According to HSE06-D3(BJ)//r²SCAN+rVV10 with a ωB97M-V cluster correction, the etch step (*O)3SiH + HCl(g) → (*O)2SiHCl + *OH (HCl breaking the Si-O back bond) on (101) surface of α-cristobalite SiO2 with a single-silanol density of 4.9 nm⁻² (1.63 nm² slab model) (remark: not checked against measurements) has an initial-state adsorption energy Ead (negative for binding) of -0.48 eV and a product energy relative to the separated reactants of 0.65 eV.

At the HSE06-D3(BJ)//r²SCAN+rVV10 level, the reaction C2H4(g) → C2H4* (addition to dangling bonds; one C atom bonds to each site) at the two atoms of one dimer (bare Ge and bare Ge) on otherwise H-terminated Si(001)-(2×1) (lateral cell area of 2.36 nm²) (remark: not checked against measurements) shows a pre-reaction adsorption energy, negative when bound of -0.73 eV and a reaction energy from separated reactants to product of -1.65 eV.